DFT results

- chalcopyrite AgGaSe2 (I-42d), Al substituting for Ga, 1 in 10: hybrid DFT (HSE06) (remark: doubtful: it includes the strain energy of another functional's geometry) substitutional energy -0.76 eV
- Sc2SbTe (P4/mmm, #123), selenium replacing tellurium, 1 in every 8 substituted: vdW-DF3-opt2 (remark: doubtful: it includes the strain energy of another functional's geometry) substitutional energy -0.97 eV
- Zr3Sb4 (I4/mmm), Nb substituting for Zr (14-fold site), 1 in 15: DFT (PBEsol) substitutional energy 1.45 eV
- Cu2ZnSnS4 (I-42m, #121), sodium replacing zinc, 1 in every 4 substituted: hybrid DFT (HSE06) (remark: doubtful: it includes the strain energy of another functional's geometry) substitutional energy 0.93 eV
- Hf3Sn2S2Se8 (P-3m1, #164), lead replacing tin, 1 in every 6 substituted: rVV10 substitutional energy 1.05 eV
- ScRhAu2 (P4/mmm, #123), niobium replacing scandium, 1 in every 8 substituted: PET-OMAD-S (machine-learned potential) substitutional energy 2.15 eV
- ZrAu3Al2 (P63/mmc), In substituting for Au (11-fold site), 1 in 18: DFT (PBEsol) substitutional energy 1.26 eV
- bcc Ta, chromium on a lattice site, 1 in every 32 substituted: AM05 (remark: doubtful: it includes the strain energy of another functional's geometry) substitutional energy 0.41 eV
- Cd3SeTe2 (Cm), As substituting for Te (site 3 of 4), 1 in 12: r2SCAN+D3(BJ)-ATM substitutional energy 1.64 eV
- Mg4CuO5 (I4/mmm, #139), gold replacing copper, 1 in every 5 substituted: r2SCAN+D3(BJ) (remark: doubtful: it includes the strain energy of another functional's geometry) substitutional energy 3.10 eV
- Ca2CuO3 (Immm), P substituting for Cu, 1 in 5: r2SCAN+D3(BJ)-ATM substitutional energy -1.62 eV
- Pt2CuZn (P4/mmm, #123), lithium replacing copper, 1 in every 8 substituted: r2SCAN+D3(BJ)-ATM+SOC substitutional energy -0.89 eV